Computed values

[a learned potential] a-(SiO2)0.87(Y2O3)0.13: density = 2.847 g/cm³, number density = 68.472 atoms/nm³, mean coordination of the cations = 4.507
[r2SCAN+rVV10] a-(Al2O3)0.6(La2O3)0.4 (remark: a learned potential made the glass): density = 4.700 g/cm³, Young's modulus = 104.815 GPa, mean coordination of the cations = 5.467, mean bond length = 2.174 Å, formation energy = -3.475 eV/atom
[r2SCAN+rVV10] a-(HfO2)0.61(TiO2)0.39 (remark: a learned potential made the glass): density = 7.487 g/cm³, Young's modulus = 146.082 GPa, mean coordination of the cations = 6.130, mean bond length = 2.046 Å, formation energy = -3.566 eV/atom
[r2SCAN+rVV10] a-(Y2O3)0.704(Al2O3)0.148(SiO2)0.148 (remark: a learned potential made the glass): density = 4.702 g/cm³, Young's modulus = 107.439 GPa, mean coordination of the cations = 5.796, mean bond length = 2.202 Å, formation energy = -3.678 eV/atom
[a learned potential] a-(Al2O3)0.471(SiO2)0.529: density = 2.620 g/cm³, number density = 77.935 atoms/nm³, mean coordination of the cations = 4.238
[r²SCAN] Zr70Al18Mo12 amorphous alloy (remark: a learned potential made the glass): density = 6.323 g/cm³, mean coordination = 12.367, mean bond length = 3.107 Å, formation energy = -0.056 eV/atom
[r2SCAN+rVV10] a-(TiO2)0.29(TeO2)0.71 (remark: a learned potential made the glass): density = 5.119 g/cm³, Young's modulus = 56.297 GPa, mean coordination of the cations = 4.419, mean bond length = 1.944 Å, formation energy = -1.736 eV/atom
[r2SCAN+rVV10] amorphous Ge5Te76Se19 (remark: a learned potential made the glass): density = 5.44 g/cm³